When TiAg₂Rb₂Se₄ (No. 21) is calculated with r2SCAN, the static permittivity is 9.5. We ran WC on Cd2BeSeTe2 (P3m1) (remark: doubtful: it includes the strain energy of another functional's geometry) and found that its energy of formation is -0.41 eV per atom. When AgCu2Zn4 (I4/mmm) is calculated with PBEsol, the bulk modulus is 116 GPa. When Li₄Ge₄As₃P (No. 160) is calculated with PET-OMat-S (machine-learned potential), the bulk modulus is 33 GPa. We ran optB88-vdW on CaCsP (No. 129) ((001) in-plane biaxial strain of -1%) and found that its theoretical band gap is 1.85 eV. When Sr2Ru4Si2AsP (Amm2) is calculated with PBEsol (remark: doubtful: it relaxed to a cell whose proportions differ from the given one's by over 8%), the density of states within about 0.4 eV of the Fermi level is 0.452 states/eV per atom, the shear modulus (Hill average) is 71.96 GPa, the Young's modulus (Hill average) is 172.6 GPa, the highest zone-centre vibration of the computed cell is 398.2 cm⁻¹, the energy of mixing from SrRu2SiP and SrRu2SiAs in the I4mm structure is -0.093 meV/atom and the Poisson's ratio (Hill average) is 0.199. We ran evGW@r²SCAN on AlInSc₂N₄ (No. 6) ((010) biaxial strain, ε∥ = +1.5%, ε⊥ = 0) and found that its theoretical band gap is 2.97 eV. We ran r2SCAN on Pt8PdAu3 (C2/m) and found that its bulk modulus is 227 GPa. We ran PBE0 on ZnSiN₂ (No. 160) (at a pressure of 20 GPa) and found that its theoretical band gap is 2.82 eV. We ran LDA on AlIn₃As₄ (No. 160) and found that its volume is 26.2 Å³ per atom. We ran r2SCAN on InSH (No. 187) and found that its density of states within about 0.2 eV of the Fermi level is 0.265 states/eV per atom and its mean Fermi velocity is 5.177 10⁵ m/s. When Au₂YMg (No. 123) is calculated with SCAN, the volume is 19.7 Å³ per atom. When Cu₃Ir (No. 25) is calculated with HSE06 (remark: doubtful), the mean Fermi velocity is 4.544 10⁵ m/s. We ran PBEsol on TlK₂PBr₆ (No. 148) and found that its energy of formation is -1.09 eV per atom. When TaTlRa₂O₆ (No. 225) is calculated with PBEsol, the mean electron mass is 0.34 electron masses. When RhPtMo₆ (No. 200) is calculated with PET-OMAD-S (machine-learned potential), the bulk modulus is 265 GPa. When Zn₄SeS₃F₄ (No. 1) is calculated with r²SCAN+D3(BJ), the static permittivity is 5.7. When NaAlGe (F-43m) is calculated with PET-OMAD-S (machine-learned potential), the bulk modulus is 54 GPa. We ran PBEsol on Al₃GaSc₂ (No. 166) and found that its bulk modulus is 93 GPa. We ran HSE06 on Zn₃CdTe₄ (No. 115) ((001) in-plane biaxial strain of +1.6%) and found that its theoretical band gap is 1.90 eV. We ran HSE06 on VSc₃N₄ (No. 65) and found that its net moment is 0.25 μB per atom. When Sr2P2O7 (C2/m) is calculated with r2SCAN, the mean electron mass is 0.51 electron masses. When L13 CuPt₃ is calculated with r²SCAN-L, the density of states within about 0.2 eV of the Fermi level is 0.878 states/eV per atom and the mean Fermi velocity is 4.759 10⁵ m/s. When BiSrBaF (No. 129) is calculated with LDA, the lowest optical phonon at the zone centre (negative if imaginary) is 37.61 cm⁻¹.